compound & symmetry & case & theory & result \\
\hline
hexagonal TaB2 & - & - & LDA & density of states within about 0.4 eV of the Fermi energy 0.330 states/eV per atom \\
Ti3B4 & Immm & (010) surface, 6.5 Å thick film & r2SCAN & nearest-neighbor distance averaged over all atoms 1.981 Å; extent of the slab's atomic coordinates along the surface normal 4.897 Å; shortest interatomic contact 1.748 Å \\